Computed values

Task: estimate the PBEsol (partly with r2SCAN force constants) + T-matrix and Boltzmann transport result for a substitutional carbon impurity at the oxygen site in periclase (MgO) (charge +4, C relaxed off the site, like an interstitial beside a vacancy, no free-carrier scattering, 1e20 defects/cm³) (remark: the same calculation in r2SCAN missed its lab check on dopants that give free carriers; the defect's scattering is probably a little low).
Answer: reduction in lattice thermal conductivity at room temperature 41 % and Δ(1/κ) at room temperature 13 m K/kW

Task: estimate the PBEsol (partly with r2SCAN force constants) + T-matrix and Boltzmann transport result for In on Al's site in α-Al2O3 in R-3c (neutral, 1e20 defects/cm³, averaged over directions) (remark: the same calculation in r2SCAN missed its lab check).
Answer: reduction in lattice thermal conductivity at room temperature 26 % and Δ(1/κ) at room temperature 9.4 m K/kW